Calculated properties

| Formula | Symmetry | Theory | Enthalpy of formation [eV per atom] | experiment |
|---|---|---|---|---|
| CsTiO(NO3)3 | P21 | DFT-r2SCAN | -1.12 | - |
| ScMo(BO3)2 | R-3 | r²SCAN+U | -2.87 | - |
| 2H-CrS₂ | - | HSE06+D3 | -0.56 | - |
| CaKO₄V | P2₁/c | DFT-HSE06 | -2.65 | - |
| Cu₂MgS₃ | Cc | DFT-r2SCAN | -0.65 | - |
| GaGe8As | R3m | DFT-r2SCAN | -0.07 | - |
| Be2AlVO6 | Cm | DFT-r2SCAN | -2.75 | - |
| Ag2BiNi2V3O12 | I41/acd | r²SCAN+U | -1.74 | - |
| BeLiN | P4/nmm | vdW-DF3-opt2 | -1.02 | - |
| EuIn₄Ni | Cmcm | DFT-r2SCAN | -0.43 | - |
| Y2W3O12 | C2/c | r²SCAN0 | -2.79 | Y2W3O12 (Pbcn): formation enthalpy -4740 kJ/mol |
| HgPd | P6₃/mmc | DFT-r2SCAN | -0.14 | HgPd (P4/mmm): formation enthalpy -11.3 kcal/mol |
| IrSb₂Ta₉ | P4₂/mmc | r²SCAN+rVV10 | -0.23 | - |
| LiMn₂Te₃ | Imm2 | DFT-r2SCAN | -0.61 | - |
| ScNbN2 | R-3m | DFT-PBEsol | -1.72 | - |
| Ta3N4 | I-4m2 | r²SCAN+rVV10 | -1.27 | - |
| C₂Mo₃ | R3̄m | DFT-r2SCAN | 0.04 | C2Mo3 (phase not stated): formation enthalpy -0.133 eV/atom |
| FO₅Zr₄ | P4̄2m | DFT-r2SCAN | -3.21 | - |
| GaGePSi | Cc | r²SCAN+rVV10 | -0.19 | - |
| Ni₂O₇Tb₂ | Fd3̄m | r²SCAN+U | -2.21 | - |
| Pb₃SbTe₂ | Immm | r²SCAN+rVV10 | -0.27 | - |
| Pb3BiNiNb3O13 | P31 | DFT-r2SCAN | -2.13 | - |
| Sr3LaBi3 | R3c | r²SCAN+rVV10 | -1.21 | - |
| MgGa2SiP4 | I-42m | DFT-HSE06 | -0.49 | - |